DFT results

MgGeS3 in C2/m by HSE06 -> computed Eg^dir 2.78 eV, computed band gap with SOC 2.73 eV
Y2P4O13 in C2221 by r²SCAN shifted to the HSE06 gap -> optical absorption edge at 1 μm⁻¹ (direct transitions only) 8.22 eV, computed onset energy in excess of the band gap Eg 0.61 eV, optical absorption edge at 10 μm⁻¹ (direct transitions only) 8.40 eV, direct contribution to the absorption coefficient at 589 nm 0.00 per μm, photovoltaic efficiency limit of a 0.5 μm film from direct optical transitions 0.0 %
CaB2S4 in Cc by r²SCAN shifted to the HSE06 gap -> index of refraction at 589 nm along a principal axis tilted 41° from a 2.29, refractive index n along [010] at λ = 589 nm 2.35, 589 nm refractive index for polarization 20° off the c-axis 2.38
samarium europium beryllium oxide (Sm2EuBeO5) in P21/c by r²SCAN -> abs(CQ) for Be 0.258 MHz, highest Be NQR frequency 0.144 MHz
Be2CsP3O10 in C2/c by r²SCAN -> avg. Bader vol. (Cs) 36.2 Å³, avg. Bader vol. (Be) 1.4 Å³, avg. Bader vol. (P) 2.8 Å³, avg. Bader vol. (O) 16.9 Å³
Ho-Rh-In compound Ho4RhIn in F-43m by r²SCAN -> absorptive part of the interband relative permittivity at 3 eV 13, absorptive part of the interband relative permittivity at 5 eV 7.6
potassium thallium tin oxide (K3Tl3SnO8) in R-3m by r²SCAN -> enthalpy of formation -1.32 eV per atom
Pr-Ag-Al compound PrAgAl2 in R-3m by r²SCAN -> real part of the dielectric function at 633 nm 4.4, imaginary part of the dielectric function at 633 nm 22
BaSb(PO4)2 in P-3 by r²SCAN -> average antimony spin moment with its induced spin polarisation included 1 Bohr magnetons
Fe4GeAs3 in Pm by r²SCAN -> Fe 3d PDOS at EF (states/eV/Fe atom) 0.77, Ge 4s PDOS at EF (states/eV/Ge atom) 0.036, Ge 4p PDOS at EF (states/eV/Ge atom) 0.16, As 4s PDOS at EF (states/eV/As atom) 0.030, As 4p PDOS at EF (states/eV/As atom) 0.14
SrGaSiH in P3m1 by r²SCAN -> distance to the convex hull 0.0 meV/atom, crystal binding energy relative to isolated atoms 3.42 eV per atom, calculated density 4.13 g/cm^3
Ti-Nb-Al compound Ti9NbAl2 in P4/mmm by r²SCAN -> L* 80, CIE a* 0.00, b* 1, C* 1
RbPbSbBr6 in P312 by r²SCAN+rVV10 -> basal-plane hole effective mass 9.7 m_e, hole effective mass along [001] 2.2 m_e
Ag2SbTe3 in Immm by r²SCAN+rVV10 (remark: metallic, and in good metals electrons carry most of the heat) -> bulk/shear modulus ratio 2.68, longitudinal sound velocity 3.51 km s⁻¹, transverse sound velocity 1.75 km s⁻¹, mean sound velocity vm 1.97 km s⁻¹, Debye temperature θD 197 K, minimum lattice contribution to the thermal conductivity 0.44 W/mK
yttrium scandium sulfide (YSc4S5) in Immm by r²SCAN -> L* 85, CIE a* -2, b* 42, C* 42
silver gold selenide (AgAuSe) in Cc by r²SCAN+rVV10 -> average Ag Bader charge 0.36 e, average Au Bader charge -0.06 e, average Se Bader charge -0.29 e
francium lithium tungsten oxide (FrLiWO4) in I-4 by r²SCAN + spin-orbit coupling -> valence-band spin splitting 1 meV, conduction-band spin splitting 0.00 meV
NH4OsCl6 in P-1 by r²SCAN+rVV10 -> atomisation energy per atom including spin-orbit effects 3.24 eV per atom
Mg-Ag-Ga compound Mg2AgGa in P4/mmm by r²SCAN -> ωp 8.21 eV, square root of the mean-square Fermi velocity 12.8 ×10⁵ m/s, bulk resistivity × electron mean free path 9.72 ×10⁻¹⁶ Ω m², smallest intraband plasma frequency 8.09 eV, maximum plasma frequency 8.27 eV, ρλ along the most favorable axis 9.60 ×10⁻¹⁶ Ω m²
Pt3Bi2Se2 in I213 by r²SCAN -> bulk elastic modulus 78 GPa
platinum indium antimonide (Pt3In2Sb) in Cmcm by r²SCAN -> L* 80, CIE a* 2, b* 6, C* 6
sodium lead mercury chloride (Na2PbHgCl6) in R3 by r²SCAN+rVV10 -> me* 1.20 m_e
Ba-Sr-In compound Ba5SrIn4 in P4/mmm by r²SCAN -> average Ba Bader charge 1.04 e, average Sr Bader charge -0.19 e, average In Bader charge -1.26 e
strontium magnesium antimonide (Sr2Mg2Sb3) in C2/m, antimony-121 Mössbauer spectra by r²SCAN+rVV10 -> mean isomer shift δ with respect to InSb 1.20 mm/s